Calculated properties

According to r2SCAN+rVV10, the reaction Ru(C6H6)(chd) → Ru(C6H6)* + chd (with further changes of bonds; Ru(C6H6)(chd) = (benzene)(1,3-cyclohexadiene)ruthenium) on a-SiO2 (4.1 OH/nm²) (1.45 nm² cell) (remark: this method missed its lab check on barriers; a lower path may exist; one patch of a glass that a learned potential made; other bonds change too; the products lie above the transition state; the slab has a lower form) has a surface reaction barrier starting from the adsorbed state of 1.69 eV and an apparent activation energy relative to the separated reactants of 0.61 eV.
At the LAK with a full core hole on r2SCAN geometries level, an O atom (neighbours In at 2.11 Å (which has 6 O), In at 2.12 Å (6 O), In at 2.21 Å (6 O)) in amorphous In-Ga-Zn oxide (In:Ga:Zn = 5:1:3) (defect-free, quenched sample 1, 1 eV broadening, energy scale calibrated to ZnO's measured peak) (remark: such values missed their lab check; a learned potential made the glass) shows an O K-edge absorption onset at a cross section of 0.25 Mb of 530.99 eV, a center of gravity of the O K-edge absorption from 528 to 548 eV of 538.56 eV, a photon energy of the 1st of 5 absorption maxima at the oxygen K edge of 532.7 eV, a photon energy of O K-edge absorption peak 2 of 5 of 537.9 eV, an E_peak (O K-edge absorption, peak 3 of 5) of 539.5 eV and a photon energy of the 4th of 5 absorption maxima at the oxygen K edge of 544.1 eV.